We ran PBEsol+DMFT on Hf3NbN4 in Pmm2 and found that its largest local d moment surviving at long times in the paramagnet is 0.118 Bohr magnetons, its maximum short-time (τ = 0) d-shell moment is 1.572 Bohr magnetons and its quasiparticle mass enhancement is 1.027.
We ran PBEsol+DMFT on Ta5Fe in P4/mmm (+2.4% biaxial strain in the (100) plane, other dimensions held) and found that its largest local d moment surviving at long times in the paramagnet is 0.547 Bohr magnetons, its maximum short-time (τ = 0) d-shell moment is 1.867 Bohr magnetons and its quasiparticle mass enhancement is 1.243.
We ran PBEsol+DMFT on SrPdAuGe2 in F222 and found that its largest local d moment surviving at long times in the paramagnet is 0.005 Bohr magnetons, its maximum short-time (τ = 0) d-shell moment is 0.672 Bohr magnetons and its quasiparticle mass enhancement is 1.006.
We ran PBEsol+DMFT on Hf2IrCo3 in R-3m and found that its largest local d moment surviving at long times in the paramagnet is 0.414 Bohr magnetons, its maximum short-time (τ = 0) d-shell moment is 1.513 Bohr magnetons and its quasiparticle mass enhancement is 1.510.
We ran PBEsol+DMFT on RhSn2 in Fm-3m and found that its largest local d moment surviving at long times in the paramagnet is 0.035 Bohr magnetons, its maximum short-time (τ = 0) d-shell moment is 1.107 Bohr magnetons and its quasiparticle mass enhancement is 1.029.
We ran PBEsol+DMFT on VIrCo in P6_3/mmc and found that its largest local d moment surviving at long times in the paramagnet is 0.167 Bohr magnetons, its maximum short-time (τ = 0) d-shell moment is 1.834 Bohr magnetons and its quasiparticle mass enhancement is 1.272.
When Hf2VIn in P4/mmm is calculated with PBEsol+DMFT, the largest local d moment surviving at long times in the paramagnet is 0.898 Bohr magnetons, the maximum short-time (τ = 0) d-shell moment is 2.021 Bohr magnetons and the quasiparticle mass enhancement is 1.595.
We ran PBEsol+DMFT on Co4Zn in I4/m (at 4 GPa) and found that its largest local d moment surviving at long times in the paramagnet is 0.760 Bohr magnetons, its maximum short-time (τ = 0) d-shell moment is 1.575 Bohr magnetons and its quasiparticle mass enhancement is 2.316.